Calculated properties

Crystal & Symmetry & Case & Method & Result \\
\hline
Ho$_4$Ni$_4$Ga$_{16}$H & #1 & spin-restricted & r2SCAN & volume per atom 16 Å^3/atom \\
Cu$_3$AsSe$_2$S$_2$ & #5 & - & r2SCAN & energy cost of the most favourable interchange of two atoms of different species 1.13 eV \\
half-Heusler TaRuSb & - & - & HSE06 & computed E$_g$ 1.3 eV \\
Li2MoO4 & R-3 & - & r2SCAN & energy of the self-trapped hole level above the valence band maximum 1.71 eV; self-trapped hole (STH) binding energy 0.67 eV \\